PBE0 predicts that Si on the Hf site paired with interstitial F in baddeleyite-type hafnia (remark: Si_Hf–F_i can rearrange into a lower defect; F_i can rearrange into a lower defect) has a pair binding energy (positive if bound) for (Si$_{\mathrm{Hf}}$–F$_{\mathrm{i}}$)$^{-}$ formed from Si$_{\mathrm{Hf}}^{0}$ + F$_{\mathrm{i}}^{-}$ of 0.82 eV.

HSE06 hybrid DFT gives P on the C site paired with interstitial F in 4H-silicon carbide [P6$_{3}$mc, No. 186] a pair binding energy (positive if bound) for E$_{F}$ = E$_{v}$ + E$_{g}$/2 of 0.69 eV, a pair binding energy (positive if bound) for n-type limit, E$_{F}$ = E$_{c}$ of 0.69 eV and a pair binding energy (positive if bound) for neutral defects of 3.83 eV.

PBE0 gives Si on the Hf site paired with Si on the Hf site in monoclinic ordered Hf$_{0.5}$Zr$_{0.5}$O$_{2}$ [Pc, No. 7] (ordered mixed crystal) a pair binding energy (positive if bound) for (Si$_{\mathrm{Hf}}$–Si$_{\mathrm{Hf}}$)$^{+}$ formed from Si$_{\mathrm{Hf}}^{0}$ + Si$_{\mathrm{Hf}}^{+}$ of 1.06 eV and a pair binding energy (positive if bound) for (Si$_{\mathrm{Hf}}$–Si$_{\mathrm{Hf}}$)$^{0}$ formed from Si$_{\mathrm{Hf}}^{0}$ + Si$_{\mathrm{Hf}}^{0}$ of 0.87 eV.

PBE0 gives C on O's site next to interstitial Li in α-quartz SiO2 [P3221] (remark: the host may rearrange around C_O–Li_i(+3); C_O–Li_i(+3) may not be converged) a pair binding energy (positive if bound) for (C$_{\mathrm{O}}$–Li$_{\mathrm{i}}$)$^{3+}$ formed from C$_{\mathrm{O}}^{2+}$ + Li$_{\mathrm{i}}^{+}$ of -1.69 eV.

r2SCAN meta-GGA gives N on the O site paired with Si on the La site in A-lanthana (remark: the host may rearrange around N_O(+1)) a pair binding energy (positive if bound) for (N$_{\mathrm{O}}$–Si$_{\mathrm{La}}$)$^{2+}$ formed from N$_{\mathrm{O}}^{+}$ + Si$_{\mathrm{La}}^{+}$ of 0.77 eV.

PBE0 predicts that C on N's site next to Si on N's site in beta-Si3N4 [P63/m] has a pair binding energy (positive if bound) for (C$_{\mathrm{N}}$–Si$_{\mathrm{N}}$)$^{0}$ formed from C$_{\mathrm{N}}^{-}$ + Si$_{\mathrm{N}}^{+}$ of 2.42 eV and a pair binding energy (positive if bound) for (C$_{\mathrm{N}}$–Si$_{\mathrm{N}}$)$^{2-}$ formed from C$_{\mathrm{N}}^{-}$ + Si$_{\mathrm{N}}^{-}$ of -0.24 eV.

HSE06 hybrid DFT gives N on O's site next to Ta on Zr's site in monoclinic ZrO2 [P21/c] (remark: N_O–Ta_Zr(+8) may not be converged) a pair binding energy (positive if bound) for Fermi level at the host's own trapped hole's level of -0.92 eV.

HSE06 hybrid DFT predicts that Ge on the Ga site paired with a Ga monovacancy in β-gallium(III) oxide (remark: v_Ga can rearrange into a lower defect) has a pair binding energy (positive if bound) for n-type limit, E$_{F}$ = E$_{c}$ of 1.77 eV and a pair binding energy (positive if bound) for neutral defects of 3.54 eV.